Crystal  Symmetry  System  Theory  Remark  Result
theta-TaN  P-6m2  (11-20) surface, 7.4 Å film  WC  -  density of states within about 0.2 eV of the Fermi level 0.533 states/eV per atom
GeNiPtSi  Pmn21, No. 31  -  r2SCAN  -  density of states within about 0.4 eV of the Fermi level 0.277 states/eV per atom
As2BiPPd4Sr2  P4mm, No. 99  -  r2SCAN  -  density of states within about 0.4 eV of the Fermi level 0.434 states/eV per atom
ordered Hf0.5Ti0.5SSe  Pm, No. 6  -  LDA  doubtful  density of states within about 0.2 eV of the Fermi level 0.156 states/eV per atom
MgZnO2  P3m1  (11-20) surface, 9.8 Å film  PBE0@PBE  -  electron affinity 2.99 eV
Ag3Au5  I4/mmm, No. 139  neutral Ag vacancy (next to 4 Ag and 8 Au), supercell of 32 atoms  optB88-vdW  -  density of states within about 0.4 eV of the Fermi level 0.261 states/eV per atom
C2TaV  P-6, No. 174  -  LDA  -  formation energy -0.01 eV per atom
1T-hafnium disulfide  P-3m1, No. 164  -  rVV10  -  mean electron effective mass 0.62 electron masses
S2Se2TaW  P3m1, No. 156  neutral W vacancy, supercell of 24 atoms  PBE+D3(BJ)  -  mean outward shift of the defect site's first shell of neighbours 0.014 Å; largest shift of a host atom 0.114 Å
thortveitite-type cadmium pyroarsenate  -  (110) slab, slab thickness = 11.1 Å  PBE+D3  -  electron affinity 5.43 eV
CrCS  Pmn21  (100) surface, 7.2 Å film  r2SCAN  doubtful: the cell's symmetry or starting geometry may have kept it from a lower structure  density of states within about 0.2 eV of the Fermi level 0.393 states/eV per atom
Mo2SSe3  P3m1  In substituting for Mo (next to 6 Se), under -0.75% of biaxial strain in the (0001) plane, 12.5% In  PW91  doubtful  net spin moment of the cell 0.298 μB; largest spin moment on one atom 0.059 μB
Co2HfSi2  I4/mmm, No. 139  Ge on the Si site, 1/10 substitution  RPBE  doubtful: it includes the strain energy of another functional's geometry  substitution energy 0.89 eV
AsGaIn2N2  Imm2, No. 44  (010) slab, slab thickness = 5.6 Å  LDA  -  work function 4.61 eV
Ga2SeS  C2/m  sheet, 1 layer  rev-vdW-DF2  -  ionization potential 6.16 eV
cesium tetrachloropalladate(II)  P4/mmm, No. 123  neutral Pd vacancy, relative to the pure elements, supercell of 28 atoms  PBE  -  formation energy 3.45 eV